DFT results

Crystal  Symmetry  Functional  Result
Al2CuCo  Fm-3m  DFT-r2SCAN  root-mean-square Fermi velocity 4.94 10⁵ m/s
Zr2AsTe2  R-3m  DFT-r2SCAN  root-mean-square Fermi velocity 6.31 10⁵ m/s; mean plasma frequency within the layers in r2SCAN 4.29 eV
Rh5Ni15Sc3P6  R3m  DFT-r2SCAN  root-mean-square Fermi velocity 1.48 10⁵ m/s
GaZr  I41/amd  DFT-r2SCAN  root-mean-square Fermi velocity 4.07 10⁵ m/s
CsPd6B2  P-31m  DFT-r2SCAN  root-mean-square Fermi velocity 8.01 10⁵ m/s; ratio of the middle to the lowest plasma frequency 2.8
CoGa3  P42/mnm  DFT-r2SCAN  root-mean-square Fermi velocity 4.38 10⁵ m/s
Ir3RhB  R3m  DFT-r2SCAN  root-mean-square Fermi velocity 5.48 10⁵ m/s
Ru4Fe3Ge  Im-3m  DFT-r2SCAN  root-mean-square Fermi velocity 3.21 10⁵ m/s
RuVP  Pnma  DFT-r2SCAN  root-mean-square Fermi velocity 1.82 10⁵ m/s
Y5In3  I4/mcm  DFT-r2SCAN  root-mean-square Fermi velocity 2.94 10⁵ m/s
1T-TaS2  -  DFT-r2SCAN  root-mean-square Fermi velocity 5.93 10⁵ m/s; mean plasma frequency within the layers in r2SCAN 5.70 eV
NiLa3N  Pnma  DFT-r2SCAN  root-mean-square Fermi velocity 2.37 10⁵ m/s